Relaxed structures from a DFT study of Ir(cod)Cp adsorbed on Ir(211) precovered with 1.6 (Cp) per nm²

They can include metastable forms and reference structures, such as a clean host or a free molecule. Learned potentials proposed many of the starting structures, and made any amorphous part.

A slab (C28H32Ir121), relaxed in rev-vdW-DF2 with the first 60 atoms held:
181
Lattice="13.643 0 0 -2.7286 13.3674 0 0 0 30" pbc="T T F"
Ir 6.822 0 6
Ir -0.273 1.337 6
Ir 6.276 2.674 6
Ir -0.819 4.01 6
Ir 5.73 5.347 6
Ir -1.364 6.684 6
Ir 5.184 8.02 6
Ir -1.91 9.357 6
Ir 4.639 10.694 6
Ir -2.456 12.031 6
Ir 2.183 0.446 6.788
Ir 8.732 1.782 6.788
Ir 1.637 3.119 6.788
Ir 8.186 4.456 6.788
Ir 1.091 5.792 6.788
Ir 7.64 7.129 6.788
Ir 0.546 8.466 6.788
Ir 7.094 9.803 6.788
Ir 0 11.139 6.788
Ir 6.549 12.476 6.788
Ir 11.187 0.891 7.575
Ir 4.093 2.228 7.575
Ir 10.642 3.565 7.575
Ir 3.547 4.901 7.575
Ir 10.096 6.238 7.575
Ir 3.002 7.575 7.575
Ir 9.55 8.912 7.575
Ir 2.456 10.248 7.575
Ir 9.004 11.585 7.575
Ir 1.91 12.922 7.575
Ir 0 0 8.363
Ir 6.549 1.337 8.363
Ir -0.546 2.674 8.363
Ir 6.003 4.01 8.363
Ir -1.091 5.347 8.363
Ir 5.457 6.684 8.363
Ir -1.637 8.02 8.363
Ir 4.912 9.357 8.363
Ir -2.183 10.694 8.363
Ir 4.366 12.031 8.363
Ir 9.004 0.446 9.151
Ir 1.91 1.782 9.151
Ir 8.459 3.119 9.151
Ir 1.364 4.456 9.151
Ir 7.913 5.792 9.151
Ir 0.819 7.129 9.151
Ir 7.367 8.466 9.151
Ir 0.273 9.803 9.151
Ir 6.822 11.139 9.151
Ir -0.273 12.476 9.151
Ir 4.366 0.891 9.938
Ir 10.914 2.228 9.938
Ir 3.82 3.565 9.938
Ir 10.369 4.901 9.938
Ir 3.274 6.238 9.938
Ir 9.823 7.575 9.938
Ir 2.729 8.912 9.938
Ir 9.277 10.248 9.938
Ir 2.183 11.585 9.938
Ir 8.732 12.922 9.938
Ir 13.345 1.327 10.722
Ir 6.249 2.669 10.717
Ir 12.795 4.002 10.714
Ir 5.704 5.337 10.714
Ir 12.251 6.682 10.716
Ir 5.162 8.022 10.718
Ir 11.705 9.361 10.724
Ir 4.615 10.694 10.722
Ir 11.164 12.027 10.729
Ir 4.066 13.357 10.729
Ir 2.163 0.427 11.477
Ir 8.71 1.771 11.452
Ir 1.605 3.104 11.453
Ir 8.156 4.451 11.45
Ir 1.063 5.79 11.458
Ir 7.619 7.132 11.459
Ir 0.522 8.472 11.457
Ir 7.075 9.809 11.482
Ir -0.021 11.146 11.476
Ir 6.529 12.46 11.476
Ir 11.199 0.88 12.282
Ir 4.102 2.212 12.273
Ir 10.631 3.593 12.291
Ir 3.541 4.919 12.275
Ir 10.095 6.243 12.273
Ir 3.009 7.58 12.284
Ir 9.559 8.913 12.32
Ir 2.461 10.246 12.323
Ir 9.009 11.576 12.288
Ir 1.913 12.916 12.289
Ir 6.544 1.334 13.121
Ir 13.088 2.676 13.139
Ir -1.088 5.345 13.096
Ir 5.464 6.677 13.104
Ir -1.635 8.022 13.111
Ir 4.918 9.362 13.1
Ir -2.178 10.698 13.136
Ir 4.37 12.033 13.135
Ir -2.727 13.364 13.124
Ir 5.996 3.996 13.151
Ir 8.96 0.471 13.757
Ir 1.861 1.816 13.759
Ir 8.429 3.112 13.771
Ir 1.327 4.445 13.775
Ir 7.859 5.769 13.751
Ir 0.784 7.115 13.766
Ir 7.344 8.432 13.766
Ir 0.236 9.767 13.765
Ir 6.761 11.132 13.918
Ir -0.335 12.467 13.907
Ir 10.811 2.205 14.49
Ir 3.712 3.556 14.487
Ir 4.266 0.923 14.556
Ir 10.331 4.847 14.638
Ir 3.233 6.193 14.559
Ir 9.776 7.524 14.563
Ir 2.686 8.879 14.558
Ir 9.196 10.217 14.565
Ir 2.097 11.554 14.565
Ir 8.641 12.951 14.559
C 6.97 11.198 16.1
C -0.15 12.528 16.086
H -0.951 5.831 16.175
C 11.611 5.905 16.279
H 5.904 8.106 16.325
C 3.195 0.499 16.376
C 10.88 7.191 16.365
C 8.066 10.214 16.388
C 0.95 11.551 16.382
C 7.597 12.531 16.39
C 4.256 6.571 16.487
C 3.791 8.906 16.464
H 5.975 11.001 16.522
H -1.15 12.321 16.486
C 9.421 5.365 16.644
C 9.485 6.853 16.593
C 4.863 7.906 16.585
H 9.733 0.009 16.741
C 4.6 0.34 16.654
H 2.595 1.343 16.718
C 10.758 4.836 16.726
H 4.811 5.66 16.712
C 2.801 6.732 16.674
H 11.376 8.106 16.694
C 2.509 8.191 16.678
H 3.957 9.963 16.663
H 0.727 10.548 16.747
C 9.298 10.917 16.654
C 2.174 12.264 16.657
C 9.004 12.362 16.655
H 7.845 9.214 16.758
H 8.525 4.813 16.924
H 11.07 3.87 17.119
H 2.127 5.989 17.099
H 1.595 8.608 17.098
H 5.227 1.073 17.164
H 8.782 7.46 17.167
H 10.159 10.494 17.173
H 3.031 11.858 17.197
H 9.637 13.092 17.16
Ir 4.031 7.815 18.532
H 6.58 7.086 18.953
H 6.097 9.452 19.017
C 5.764 7.398 19.622
C 5.48 8.816 19.666
H 1.767 8.654 19.78
H 2.346 6.332 20.076
C 2.78 8.44 20.148
C 3.117 7.066 20.338
H 5.658 5.425 20.398
H 3.097 10.523 20.427
C 5.536 6.451 20.782
C 4.953 9.514 20.917
C 3.412 9.586 20.915
H 5.367 10.532 20.968
C 4.124 6.601 21.383
H 6.313 6.583 21.56
H 3.796 5.637 21.799
H 5.319 8.993 21.815
H 3.021 9.631 21.949
H 4.134 7.306 22.229

A slab (C28H32Ir121), relaxed in rev-vdW-DF2 with the first 60 atoms held:
181
Lattice="13.643 0 0 -2.7286 13.3674 0 0 0 30" pbc="T T F"
Ir 6.822 0 6
Ir -0.273 1.337 6
Ir 6.276 2.674 6
Ir -0.819 4.01 6
Ir 5.73 5.347 6
Ir -1.364 6.684 6
Ir 5.184 8.02 6
Ir -1.91 9.357 6
Ir 4.639 10.694 6
Ir -2.456 12.031 6
Ir 2.183 0.446 6.788
Ir 8.732 1.782 6.788
Ir 1.637 3.119 6.788
Ir 8.186 4.456 6.788
Ir 1.091 5.792 6.788
Ir 7.64 7.129 6.788
Ir 0.546 8.466 6.788
Ir 7.094 9.803 6.788
Ir 0 11.139 6.788
Ir 6.549 12.476 6.788
Ir 11.187 0.891 7.575
Ir 4.093 2.228 7.575
Ir 10.642 3.565 7.575
Ir 3.547 4.901 7.575
Ir 10.096 6.238 7.575
Ir 3.002 7.575 7.575
Ir 9.55 8.912 7.575
Ir 2.456 10.248 7.575
Ir 9.004 11.585 7.575
Ir 1.91 12.922 7.575
Ir 0 0 8.363
Ir 6.549 1.337 8.363
Ir -0.546 2.674 8.363
Ir 6.003 4.01 8.363
Ir -1.091 5.347 8.363
Ir 5.457 6.684 8.363
Ir -1.637 8.02 8.363
Ir 4.912 9.357 8.363
Ir -2.183 10.694 8.363
Ir 4.366 12.031 8.363
Ir 9.004 0.446 9.151
Ir 1.91 1.782 9.151
Ir 8.459 3.119 9.151
Ir 1.364 4.456 9.151
Ir 7.913 5.792 9.151
Ir 0.819 7.129 9.151
Ir 7.367 8.466 9.151
Ir 0.273 9.803 9.151
Ir 6.822 11.139 9.151
Ir -0.273 12.476 9.151
Ir 4.366 0.891 9.938
Ir 10.914 2.228 9.938
Ir 3.82 3.565 9.938
Ir 10.369 4.901 9.938
Ir 3.274 6.238 9.938
Ir 9.823 7.575 9.938
Ir 2.729 8.912 9.938
Ir 9.277 10.248 9.938
Ir 2.183 11.585 9.938
Ir 8.732 12.922 9.938
Ir 13.339 1.342 10.722
Ir 6.247 2.678 10.721
Ir 12.803 4.009 10.722
Ir 5.707 5.343 10.728
Ir 12.252 6.675 10.729
Ir 5.161 8.013 10.725
Ir 11.706 9.349 10.715
Ir 4.612 10.685 10.714
Ir 11.16 12.024 10.717
Ir 4.067 13.363 10.711
Ir 2.152 0.45 11.464
Ir 8.707 1.784 11.455
Ir 1.609 3.125 11.478
Ir 8.161 4.464 11.475
Ir 1.072 5.777 11.477
Ir 7.625 7.117 11.479
Ir 0.524 8.454 11.45
Ir 7.07 9.787 11.458
Ir -0.027 11.136 11.452
Ir 6.525 12.469 11.452
Ir 11.193 0.861 12.291
Ir 4.097 2.228 12.32
Ir 10.65 3.583 12.283
Ir 3.55 4.897 12.288
Ir 10.095 6.249 12.288
Ir 3.015 7.563 12.28
Ir 9.554 8.914 12.319
Ir 2.446 10.268 12.278
Ir 9.006 11.58 12.274
Ir 1.911 12.93 12.279
Ir 0.001 0.001 13.098
Ir 6.551 1.337 13.092
Ir 13.091 2.68 13.148
Ir 6.004 4.013 13.133
Ir -1.092 5.352 13.127
Ir 5.459 6.68 13.124
Ir -1.637 8.026 13.133
Ir 4.905 9.358 13.148
Ir -2.178 10.69 13.109
Ir 4.367 12.036 13.104
Ir 8.984 0.441 13.773
Ir 1.873 1.751 13.766
Ir 8.43 3.079 13.757
Ir 0.776 7.166 13.758
Ir 7.322 8.489 13.765
Ir 0.234 9.797 13.776
Ir 6.762 11.142 13.752
Ir -0.306 12.459 13.765
Ir 1.301 4.449 13.904
Ir 7.851 5.77 13.905
Ir 10.809 2.212 14.493
Ir 2.625 8.909 14.492
Ir 4.326 0.862 14.552
Ir 3.731 3.536 14.564
Ir 10.293 4.841 14.565
Ir 3.176 6.271 14.56
Ir 9.726 7.569 14.559
Ir 9.218 10.276 14.56
Ir 2.144 11.544 14.563
Ir 8.674 12.956 14.641
C 1.482 4.51 16.084
C 8.041 5.789 16.084
H -2.399 12.977 16.165
C 10.28 12.483 16.274
H 7.545 0.106 16.357
C 2.58 3.531 16.379
C 9.151 4.825 16.387
C 2.1 5.846 16.378
C 8.641 7.133 16.368
C 10.116 11.014 16.357
C 5.436 0.903 16.461
H 0.48 4.302 16.48
H 7.041 5.574 16.482
C 3.159 11.933 16.497
H 5.615 1.962 16.639
C 8.703 10.773 16.595
C 3.771 13.266 16.595
C 4.147 0.194 16.673
H 2.354 2.527 16.741
H 8.949 3.814 16.745
C 3.806 4.24 16.657
C 10.364 5.553 16.662
C 3.505 5.684 16.658
H 1.502 6.691 16.719
C 10.047 6.993 16.657
H 8.018 7.963 16.702
H 10.937 10.367 16.674
H 3.707 11.02 16.733
C 1.704 12.1 16.67
C 8.058 12.113 16.652
C 9.077 13.128 16.728
H 7.02 12.263 16.948
H 3.232 0.616 17.086
H 11.712 0.77 17.124
H 1.023 11.362 17.093
H 4.659 3.829 17.2
H 11.236 5.146 17.176
H 4.128 6.415 17.175
H 10.659 7.728 17.181
H 8.3 9.935 17.166
Ir 2.902 13.201 18.534
H 7.705 1.453 19.032
H 5.433 12.449 19.035
H 3.351 0.727 19.708
C 7.066 0.838 19.681
C 4.604 12.785 19.674
C 4.351 0.508 20.105
H 1.162 11.772 20.069
H 4.689 2.592 20.346
C 1.938 12.501 20.332
H 4.456 10.831 20.492
C 4.337 11.867 20.85
C 6.518 1.571 20.904
C 4.979 1.662 20.863
H 6.945 2.584 20.944
C 2.912 12.046 21.412
H 5.096 12.008 21.643
H 6.855 1.065 21.823
H 2.563 11.094 21.84
H 4.563 1.736 21.885
H 2.911 12.768 22.243

A slab (C28H32Ir121), relaxed in rev-vdW-DF2 with the first 60 atoms held:
181
Lattice="13.643 0 0 -2.7286 13.3674 0 0 0 30" pbc="T T F"
Ir 6.822 0 6
Ir -0.273 1.337 6
Ir 6.276 2.674 6
Ir -0.819 4.01 6
Ir 5.73 5.347 6
Ir -1.364 6.684 6
Ir 5.184 8.02 6
Ir -1.91 9.357 6
Ir 4.639 10.694 6
Ir -2.456 12.031 6
Ir 2.183 0.446 6.788
Ir 8.732 1.782 6.788
Ir 1.637 3.119 6.788
Ir 8.186 4.456 6.788
Ir 1.091 5.792 6.788
Ir 7.64 7.129 6.788
Ir 0.546 8.466 6.788
Ir 7.094 9.803 6.788
Ir 0 11.139 6.788
Ir 6.549 12.476 6.788
Ir 11.187 0.891 7.575
Ir 4.093 2.228 7.575
Ir 10.642 3.565 7.575
Ir 3.547 4.901 7.575
Ir 10.096 6.238 7.575
Ir 3.002 7.575 7.575
Ir 9.55 8.912 7.575
Ir 2.456 10.248 7.575
Ir 9.004 11.585 7.575
Ir 1.91 12.922 7.575
Ir 0 0 8.363
Ir 6.549 1.337 8.363
Ir -0.546 2.674 8.363
Ir 6.003 4.01 8.363
Ir -1.091 5.347 8.363
Ir 5.457 6.684 8.363
Ir -1.637 8.02 8.363
Ir 4.912 9.357 8.363
Ir -2.183 10.694 8.363
Ir 4.366 12.031 8.363
Ir 9.004 0.446 9.151
Ir 1.91 1.782 9.151
Ir 8.459 3.119 9.151
Ir 1.364 4.456 9.151
Ir 7.913 5.792 9.151
Ir 0.819 7.129 9.151
Ir 7.367 8.466 9.151
Ir 0.273 9.803 9.151
Ir 6.822 11.139 9.151
Ir -0.273 12.476 9.151
Ir 4.366 0.891 9.938
Ir 10.914 2.228 9.938
Ir 3.82 3.565 9.938
Ir 10.369 4.901 9.938
Ir 3.274 6.238 9.938
Ir 9.823 7.575 9.938
Ir 2.729 8.912 9.938
Ir 9.277 10.248 9.938
Ir 2.183 11.585 9.938
Ir 8.732 12.922 9.938
Ir 13.342 1.332 10.715
Ir 6.249 2.678 10.718
Ir 12.797 4.013 10.723
Ir 5.709 5.345 10.721
Ir 12.255 6.679 10.73
Ir 5.16 8.01 10.729
Ir 11.709 9.347 10.725
Ir 4.612 10.684 10.713
Ir 11.159 12.02 10.717
Ir 4.067 13.362 10.712
Ir 2.152 0.44 11.458
Ir 8.709 1.787 11.461
Ir 1.611 3.122 11.453
Ir 8.16 4.46 11.479
Ir 1.068 5.798 11.479
Ir 7.623 7.113 11.476
Ir 0.526 8.446 11.476
Ir 7.076 9.791 11.453
Ir -0.028 11.123 11.455
Ir 6.518 12.47 11.451
Ir 11.188 0.896 12.272
Ir 4.103 2.202 12.278
Ir 10.653 3.563 12.322
Ir 3.556 4.92 12.281
Ir 10.098 6.227 12.287
Ir 3.003 7.579 12.289
Ir 9.564 8.896 12.283
Ir 2.469 10.238 12.303
Ir 8.994 11.611 12.289
Ir 1.915 12.925 12.273
Ir 6.559 1.336 13.1
Ir -0.54 2.669 13.103
Ir 5.994 4.016 13.143
Ir -1.089 5.348 13.136
Ir 5.459 6.685 13.129
Ir -1.633 8.013 13.129
Ir 4.911 9.358 13.126
Ir 11.452 10.695 13.147
Ir 4.367 12.021 13.111
Ir -2.722 13.362 13.1
Ir 8.962 0.419 13.749
Ir 1.888 1.773 13.777
Ir 8.43 3.087 13.764
Ir 1.341 4.407 13.761
Ir 7.324 8.493 13.758
Ir 0.223 9.822 13.761
Ir 6.799 11.135 13.775
Ir -0.315 12.472 13.768
Ir 7.849 5.785 13.905
Ir 0.762 7.108 13.908
Ir 3.718 3.528 14.492
Ir 9.179 10.223 14.491
Ir 2.06 11.574 14.523
Ir 4.329 0.91 14.585
Ir 10.871 2.178 14.565
Ir 10.279 4.869 14.564
Ir 3.202 6.174 14.564
Ir 9.729 7.599 14.563
Ir 2.634 8.916 14.559
Ir 8.695 12.867 14.642
H 0.178 0.525 16.14
C 8.032 5.843 16.086
C 0.959 7.144 16.09
C 12.741 0.585 16.263
H 7.67 1.13 16.36
C 11.998 1.862 16.354
C 9.116 4.849 16.374
C 2.064 6.171 16.389
C 8.667 7.169 16.385
C 1.57 8.485 16.376
C 6.75 0.576 16.539
C 5.419 1.165 16.532
H 7.026 5.646 16.481
H -0.041 6.934 16.49
C 4.43 0.052 16.634
C 10.609 1.512 16.604
H 4.722 11.826 16.592
C 2.467 12.136 16.581
C 10.562 0.022 16.658
H 12.491 2.783 16.673
H 8.877 3.842 16.716
H 1.855 5.163 16.748
C 10.352 5.538 16.658
C 3.284 6.889 16.657
C 10.07 6.986 16.661
H 8.08 8.019 16.735
C 2.978 8.332 16.652
H 0.958 9.321 16.72
C 3.898 12.534 16.683
C 9.179 12.875 16.718
H 5.228 2.216 16.75
H 6.955 12.826 16.967
H 3.43 0.132 17.061
H 9.509 11.912 17.104
H 9.916 2.116 17.193
H 11.204 5.106 17.186
H 4.154 6.477 17.169
H 10.706 7.709 17.174
H 3.603 9.062 17.17
H 2.106 11.273 17.158
Ir 5.952 0.085 18.546
H 5.806 13.05 19.148
H 5.135 2.528 19.331
H 4.325 11.163 19.408
C 4.92 13.21 19.776
C 5.616 1.705 19.876
C 4.032 12.088 19.925
H 3.715 0.695 19.982
H 7.399 2.851 19.973
C 4.773 0.61 20.258
C 6.882 2.11 20.602
C 7.819 0.912 20.85
H 8.863 1.257 20.855
H 2.449 11.044 20.881
C 3.14 11.865 21.131
C 2.323 13.12 21.49
H 6.64 2.624 21.552
H 7.638 0.471 21.842
H 1.368 12.817 21.945
H 3.736 11.513 21.995
H 5.57 0.352 22.255

A slab (C28H32Ir121), relaxed in rev-vdW-DF2 with the first 60 atoms held:
181
Lattice="13.643 0 0 -2.7286 13.3674 0 0 0 30" pbc="T T F"
Ir 6.822 0 6
Ir -0.273 1.337 6
Ir 6.276 2.674 6
Ir -0.819 4.01 6
Ir 5.73 5.347 6
Ir -1.364 6.684 6
Ir 5.184 8.02 6
Ir -1.91 9.357 6
Ir 4.639 10.694 6
Ir -2.456 12.031 6
Ir 2.183 0.446 6.788
Ir 8.732 1.782 6.788
Ir 1.637 3.119 6.788
Ir 8.186 4.456 6.788
Ir 1.091 5.792 6.788
Ir 7.64 7.129 6.788
Ir 0.546 8.466 6.788
Ir 7.094 9.803 6.788
Ir 0 11.139 6.788
Ir 6.549 12.476 6.788
Ir 11.187 0.891 7.575
Ir 4.093 2.228 7.575
Ir 10.642 3.565 7.575
Ir 3.547 4.901 7.575
Ir 10.096 6.238 7.575
Ir 3.002 7.575 7.575
Ir 9.55 8.912 7.575
Ir 2.456 10.248 7.575
Ir 9.004 11.585 7.575
Ir 1.91 12.922 7.575
Ir 0 0 8.363
Ir 6.549 1.337 8.363
Ir -0.546 2.674 8.363
Ir 6.003 4.01 8.363
Ir -1.091 5.347 8.363
Ir 5.457 6.684 8.363
Ir -1.637 8.02 8.363
Ir 4.912 9.357 8.363
Ir -2.183 10.694 8.363
Ir 4.366 12.031 8.363
Ir 9.004 0.446 9.151
Ir 1.91 1.782 9.151
Ir 8.459 3.119 9.151
Ir 1.364 4.456 9.151
Ir 7.913 5.792 9.151
Ir 0.819 7.129 9.151
Ir 7.367 8.466 9.151
Ir 0.273 9.803 9.151
Ir 6.822 11.139 9.151
Ir -0.273 12.476 9.151
Ir 4.366 0.891 9.938
Ir 10.914 2.228 9.938
Ir 3.82 3.565 9.938
Ir 10.369 4.901 9.938
Ir 3.274 6.238 9.938
Ir 9.823 7.575 9.938
Ir 2.729 8.912 9.938
Ir 9.277 10.248 9.938
Ir 2.183 11.585 9.938
Ir 8.732 12.922 9.938
Ir 13.344 1.332 10.709
Ir 6.247 2.66 10.715
Ir 12.796 4.011 10.712
Ir 5.702 5.349 10.719
Ir 12.255 6.684 10.725
Ir 5.163 8.02 10.721
Ir 11.711 9.355 10.728
Ir 4.612 10.685 10.733
Ir 11.163 12.016 10.722
Ir 4.068 13.362 10.72
Ir 2.157 0.434 11.455
Ir 8.703 1.771 11.454
Ir 1.613 3.118 11.451
Ir 8.153 4.455 11.457
Ir 1.066 5.798 11.458
Ir 7.614 7.138 11.477
Ir 0.528 8.471 11.478
Ir 7.077 9.791 11.479
Ir -0.019 11.121 11.476
Ir 6.529 12.46 11.457
Ir 11.193 0.886 12.283
Ir 4.087 2.254 12.287
Ir 10.639 3.552 12.268
Ir 3.551 4.905 12.276
Ir 10.106 6.256 12.275
Ir 3.011 7.577 12.325
Ir 9.549 8.92 12.287
Ir 2.457 10.239 12.289
Ir 9.007 11.59 12.323
Ir 1.921 12.905 12.28
Ir 0.001 0.002 13.094
Ir -0.54 2.67 13.098
Ir 6.007 3.999 13.091
Ir 12.547 5.344 13.149
Ir 5.455 6.686 13.104
Ir -1.636 8.026 13.125
Ir 4.915 9.357 13.134
Ir -2.181 10.693 13.134
Ir 4.369 12.032 13.136
Ir 6.549 1.329 13.152
Ir 8.963 0.443 13.778
Ir 1.888 1.778 13.771
Ir 8.421 3.109 13.775
Ir 1.312 4.431 13.752
Ir 7.892 5.75 13.756
Ir 0.787 7.092 13.766
Ir 6.775 11.159 13.768
Ir -0.316 12.502 13.758
Ir 7.309 8.436 13.903
Ir 0.207 9.799 13.908
Ir 4.263 0.865 14.49
Ir 10.861 2.252 14.538
Ir 10.271 4.868 14.485
Ir 3.784 3.509 14.637
Ir 3.223 6.186 14.567
Ir 9.751 7.509 14.56
Ir 2.638 8.879 14.564
Ir 9.177 10.238 14.564
Ir 2.09 11.611 14.561
Ir 8.699 12.944 14.566
C 7.499 8.431 16.079
C 0.392 9.86 16.087
H 6.143 4.516 16.178
H 13.47 0.123 16.284
C 12.443 0.49 16.286
C 12.121 1.943 16.334
H 12.869 2.734 16.268
C 5.061 4.58 16.284
C 4.315 5.856 16.373
C 8.615 7.473 16.383
C 1.473 8.863 16.374
C 8.087 9.777 16.365
C 1.032 11.185 16.386
H 6.502 8.215 16.484
H -0.613 9.667 16.486
C 2.877 4.013 16.643
C 2.923 5.501 16.593
C 4.221 3.501 16.724
H 8.422 6.462 16.744
H 4.795 6.772 16.724
H 1.228 7.857 16.714
C 9.823 8.21 16.658
C 2.71 9.547 16.659
C 9.495 9.649 16.656
H 7.447 10.598 16.69
C 2.435 10.996 16.66
H 0.449 12.036 16.74
C 10.715 2.074 16.805
C 8.54 13.131 16.803
H 1.991 3.451 16.934
H 4.544 2.537 17.113
H 10.239 3.005 17.104
H 2.208 6.101 17.159
H 10.697 7.807 17.171
H 3.561 9.114 17.189
H 10.102 10.384 17.19
H 3.077 11.717 17.166
H 8.594 12.131 17.224
C 10.313 0.759 17.303
H 9.302 0.518 17.629
H 1.052 1.214 18.438
Ir 11.979 1.277 18.565
H 0.024 3.378 18.748
C 0.353 1.313 19.28
C -0.245 2.598 19.472
H -1.864 12.721 19.922
H 9.904 1.563 20.257
H 8.318 12.802 20.287
C 0.573 0.307 20.393
C 11.679 0.323 20.415
C 10.995 1.595 20.385
C 12.973 3.116 20.842
H 10.881 3.684 20.754
H -0.486 4.2 20.893
H 1.424 0.606 21.035
C 11.482 2.832 21.112
C 12.945 0.084 21.237
H -0.039 2.664 21.622
H 10.21 12.421 21.624
H 12.943 0.738 22.122
H 11.286 2.752 22.199

A slab (C28H32Ir121), relaxed in rev-vdW-DF2 with the first 60 atoms held:
181
Lattice="13.643 0 0 -2.7286 13.3674 0 0 0 30" pbc="T T F"
Ir 6.822 0 6
Ir -0.273 1.337 6
Ir 6.276 2.674 6
Ir -0.819 4.01 6
Ir 5.73 5.347 6
Ir -1.364 6.684 6
Ir 5.184 8.02 6
Ir -1.91 9.357 6
Ir 4.639 10.694 6
Ir -2.456 12.031 6
Ir 2.183 0.446 6.788
Ir 8.732 1.782 6.788
Ir 1.637 3.119 6.788
Ir 8.186 4.456 6.788
Ir 1.091 5.792 6.788
Ir 7.64 7.129 6.788
Ir 0.546 8.466 6.788
Ir 7.094 9.803 6.788
Ir 0 11.139 6.788
Ir 6.549 12.476 6.788
Ir 11.187 0.891 7.575
Ir 4.093 2.228 7.575
Ir 10.642 3.565 7.575
Ir 3.547 4.901 7.575
Ir 10.096 6.238 7.575
Ir 3.002 7.575 7.575
Ir 9.55 8.912 7.575
Ir 2.456 10.248 7.575
Ir 9.004 11.585 7.575
Ir 1.91 12.922 7.575
Ir 0 0 8.363
Ir 6.549 1.337 8.363
Ir -0.546 2.674 8.363
Ir 6.003 4.01 8.363
Ir -1.091 5.347 8.363
Ir 5.457 6.684 8.363
Ir -1.637 8.02 8.363
Ir 4.912 9.357 8.363
Ir -2.183 10.694 8.363
Ir 4.366 12.031 8.363
Ir 9.004 0.446 9.151
Ir 1.91 1.782 9.151
Ir 8.459 3.119 9.151
Ir 1.364 4.456 9.151
Ir 7.913 5.792 9.151
Ir 0.819 7.129 9.151
Ir 7.367 8.466 9.151
Ir 0.273 9.803 9.151
Ir 6.822 11.139 9.151
Ir -0.273 12.476 9.151
Ir 4.366 0.891 9.938
Ir 10.914 2.228 9.938
Ir 3.82 3.565 9.938
Ir 10.369 4.901 9.938
Ir 3.274 6.238 9.938
Ir 9.823 7.575 9.938
Ir 2.729 8.912 9.938
Ir 9.277 10.248 9.938
Ir 2.183 11.585 9.938
Ir 8.732 12.922 9.938
Ir 6.798 0.001 10.722
Ir 13.342 1.342 10.725
Ir 6.257 2.67 10.723
Ir 12.802 4.005 10.731
Ir 5.706 5.337 10.729
Ir 12.254 6.672 10.726
Ir 5.159 8.017 10.719
Ir 11.703 9.348 10.714
Ir 4.614 10.69 10.717
Ir 11.158 12.027 10.716
Ir 2.151 0.45 11.453
Ir 8.707 1.786 11.48
Ir 1.612 3.127 11.479
Ir 8.169 4.441 11.475
Ir 1.07 5.773 11.478
Ir 7.621 7.119 11.453
Ir 0.511 8.448 11.455
Ir 7.065 9.799 11.45
Ir -0.035 11.134 11.453
Ir 6.524 12.479 11.458
Ir 2.461 10.237 12.248
Ir 1.915 12.93 12.25
Ir 11.194 0.893 12.32
Ir 4.097 2.251 12.284
Ir 10.645 3.556 12.289
Ir 3.55 4.902 12.288
Ir 10.108 6.224 12.288
Ir 3.012 7.552 12.278
Ir 9.541 8.937 12.291
Ir 9.003 11.59 12.276
Ir 0 0.001 13.105
Ir 6.537 1.341 13.139
Ir -0.541 2.677 13.139
Ir 6.004 4.015 13.131
Ir -1.086 5.343 13.131
Ir 5.455 6.683 13.124
Ir 11.996 8.022 13.135
Ir 4.903 9.343 13.146
Ir -2.178 10.691 13.095
Ir 4.355 12.023 13.143
Ir 8.968 0.407 13.763
Ir 1.893 1.735 13.764
Ir 7.869 5.819 13.759
Ir 0.78 7.162 13.764
Ir 7.341 8.463 13.772
Ir 0.248 9.805 13.776
Ir 6.762 11.114 13.75
Ir -0.29 12.464 13.777
Ir 8.392 3.115 13.9
Ir 1.312 4.445 13.916
Ir 4.28 0.824 14.498
Ir 9.72 7.552 14.496
Ir 2.622 8.936 14.495
Ir 2.085 11.564 14.493
Ir 10.818 2.193 14.56
Ir 3.75 3.502 14.564
Ir 10.272 4.922 14.566
Ir 3.188 6.265 14.556
Ir 9.237 10.197 14.63
Ir 8.672 12.873 14.558
C 8.564 3.168 16.081
C 1.523 4.492 16.099
H 11.996 7.447 16.229
H -2.035 11.314 16.166
C 10.526 11.341 16.28
C 9.635 2.162 16.365
C 2.614 3.503 16.392
C 9.213 4.486 16.389
C 2.155 5.824 16.385
C 9.75 12.593 16.377
H 7.556 2.977 16.47
H 0.52 4.295 16.502
C 3.561 5.649 16.649
C 8.358 10.711 16.639
C 8.368 12.201 16.592
H 12.944 0.158 16.705
H 9.381 1.154 16.693
C 10.876 2.834 16.66
C 3.847 4.204 16.654
C 10.612 4.284 16.666
H 8.636 5.34 16.75
H 1.571 6.673 16.738
C 9.717 10.234 16.704
H 2.395 2.497 16.751
H -0.839 9.549 16.759
H 7.485 10.131 16.937
H 4.199 6.378 17.148
H 0.638 8.675 17.09
H 10.081 9.297 17.122
H 7.629 12.782 17.144
H 11.72 2.393 17.193
H 4.711 3.778 17.165
H 11.251 4.996 17.186
C -1.202 7.473 17.241
H -0.538 6.592 17.285
C -0.415 8.778 17.424
H 10.322 7.262 17.867
C 11.336 7.331 18.288
H 0.911 6.928 18.858
C -0.476 9.283 18.852
H -0.286 10.36 18.948
H -0.555 5.108 19.322
H 10.142 11.352 19.259
H 8.472 9.23 19.447
C 11.546 6.629 19.532
C 0.387 7.028 19.821
C -0.765 6.014 19.926
H 10.678 6.093 19.939
Ir 11.426 8.708 19.907
C -0.118 8.462 19.986
C 10.159 10.587 20.031
C 9.277 9.476 20.136
H 1.142 6.816 20.594
H 0.297 8.991 20.852
H -0.854 5.672 20.969
C 11.089 10.507 21.131
C 9.626 8.733 21.315
H -1.767 11.224 21.351
H 9.132 7.828 21.66
C 10.723 9.381 21.953
H 11.199 9.078 22.882
